Within DFT-r2SCAN, L12 AgAu₃ (space group Pm3̄m) is found to have a n(Ag 4d) per atom summed over filled states of 9.9, an occupied Ag 4d band center relative to the Fermi level of -4.57 eV, a n(Au 5d) per atom summed over filled states of 9.8 and an occupied Au 5d band center relative to the Fermi level of -4.33 eV. Within DFT-r2SCAN, Y₅NS₅ (space group C2/m) is found to have a n(Y 4d) per atom summed over filled states of 1.7, an occupied Y 4d band center relative to the Fermi level of -3.89 eV, a n(N 2p) per atom summed over filled states of 4.2, an occupied N 2p band center relative to the Fermi level of -3.68 eV, a n(S 3p) per atom summed over filled states of 4.7 and an occupied S 3p band center relative to the Fermi level of -4.59 eV. Within DFT-r2SCAN, YScRh (space group Pnma) is found to have a n(Y 4d) per atom summed over filled states of 2.0, an occupied Y 4d band center relative to the Fermi level of -1.96 eV, a n(Sc 3d) per atom summed over filled states of 1.8, an occupied Sc 3d band center relative to the Fermi level of -1.95 eV, a n(Rh 4d) per atom summed over filled states of 8.4 and an occupied Rh 4d band center relative to the Fermi level of -2.73 eV. L10 CuAu was studied in DFT-r2SCAN, where its n(Cu 3d) per atom summed over filled states equals 9.8, its occupied Cu 3d band center relative to the Fermi level equals -2.55 eV, its n(Au 5d) per atom summed over filled states equals 9.7 and its occupied Au 5d band center relative to the Fermi level equals -4.88 eV. Within DFT-r2SCAN, Co₅RhIr₄ (space group P1̄) is found to have a n(Co 3d) per atom summed over filled states of 7.6, an occupied Co 3d band center relative to the Fermi level of -3.06 eV, a n(Rh 4d) per atom summed over filled states of 8.3, an occupied Rh 4d band center relative to the Fermi level of -3.03 eV, a n(Ir 5d) per atom summed over filled states of 8.0 and an occupied Ir 5d band center relative to the Fermi level of -3.55 eV. RhAl₄Ge (space group I4₁/amd) was studied in DFT-r2SCAN, where its n(Rh 4d) per atom summed over filled states equals 8.6, its occupied Rh 4d band center relative to the Fermi level equals -3.38 eV, its n(Al 3p) per atom summed over filled states equals 1.9, its occupied Al 3p band center relative to the Fermi level equals -3.93 eV, its n(Ge 4s) per atom summed over filled states equals 1.3 and its occupied Ge 4s band center relative to the Fermi level equals -9.09 eV. Sc3PdCu2In3 (space group P-62m) was studied in DFT-r2SCAN, where its n(In 5s) per atom summed over filled states equals 1.2, its occupied In 5s band center relative to the Fermi level equals -6.04 eV, its n(In 5p) per atom summed over filled states equals 2.6 and its occupied In 5p band center relative to the Fermi level equals -2.57 eV. Ni2Cu3Ga (space group Cmcm) was studied in DFT-r2SCAN, where its n(Ni 3d) per atom summed over filled states equals 9.0, its occupied Ni 3d band center relative to the Fermi level equals -1.68 eV, its n(Cu 3d) per atom summed over filled states equals 9.8, its occupied Cu 3d band center relative to the Fermi level equals -3.05 eV, its n(Ga 4s) per atom summed over filled states equals 1.2 and its occupied Ga 4s band center relative to the Fermi level equals -7.61 eV.